First-principles data

## Y3ZrO6(0001) [R-3]
HSE06, as a correction to r²SCAN+rVV10 results
remark: about 0.4 eV less on a face of like energy; the crystal distorts in a learned potential
E_vac − E_VBM (HSE06): 3.33 eV
HSE06 electron affinity of the most stable surface: 2.90 eV

## beta-InGaO3
r2SCAN results
magnetic moment per atom: 0.00 μB/atom

## CaMnSi2O6(11-1) [C2/c]
r²SCAN+U results
surface energy γ: 1.04 J/m2

## CuCdGaS3(100) [Cm]
r2SCAN results
remark: may be polar
surface energy γ: 0.59 J/m2